First-principles data

Task: estimate the DFT-PBEsol result for AlPdSb (space group F-43m, No. 216).
Answer: DOS within ~0.2 eV of EF 0.278 states/eV per atom and Fermi velocity averaged over the Fermi surface 8.383 10⁵ m/s

Task: estimate the DFT-PBEsol result for ZrK2Cl2I4 (space group C2/m, No. 12).
Answer: average high-frequency dielectric constant 4.231 and static refractive index n(0) averaged over directions 2.057

Task: estimate the DFT-PBEsol result for ZnCoZr (space group Cmcm, No. 63).
Answer: DOS within ~0.2 eV of EF 0.588 states/eV per atom, polycrystalline shear modulus in the Voigt-Reuss-Hill approximation 69.17 GPa, E_Hill 180.8 GPa, isotropic Poisson ratio (VRH) 0.307, longitudinal wave velocity of the polycrystalline aggregate 5.561 km s⁻¹ and transverse sound velocity vt of the polycrystalline aggregate 2.935 km s⁻¹

Q: What does DFT-HSE06 give for YAg2Al3 (space group P6/mmm)?
A: The E_form is -0.37 eV/atom.

Task: estimate the PET-OMat-S (machine-learned potential) result for Ga2Au2YSr (space group P-3m1, No. 164).
Answer: bulk elastic modulus 61 GPa

Q: What does DFT (LDA) give for BaCdF4 (space group Cmcm)?
A: The electron effective mass m* is 0.52 m_e.

Task: estimate the DFT-PBEsol result for Li2RbKS2 (space group P4mm, No. 99) (remark: without LO-TO splitting).
Answer: highest optical phonon frequency at Γ 402 cm⁻¹

Task: estimate the DFT-r2SCAN result for CuAgLi (space group P3m1, No. 156).
Answer: calculated electronic band gap 0.00 eV

Q: What does r2SCAN+D4 give for LaCO3F (space group P-62m, No. 189) (strained +1.2% in shear between [0001] and [11-20])?
A: The calculated electronic band gap is 4.88 eV.

Task: estimate the PET-OMAD-S (machine-learned potential) result for ZnCu2Br4 (space group P-42m, No. 111).
Answer: polycrystalline shear modulus in the Voigt-Reuss-Hill approximation 11.78 GPa, E_Hill 30.95 GPa, elastic tensor component C11 36.71 GPa, elastic tensor component C12 21.39 GPa, elastic tensor component C13 24.05 GPa and elastic tensor component C33 36.77 GPa

Q: What does PET-OMAD-S (machine-learned potential) give for Pd2CaSb (space group R-3m, No. 166) (remark: without LO-TO splitting)?
A: The highest optical phonon frequency at Γ is 205 cm⁻¹.

Q: What does N12 give for B2NP (space group P3m1, No. 156)?
A: The bulk elastic modulus is 224 GPa.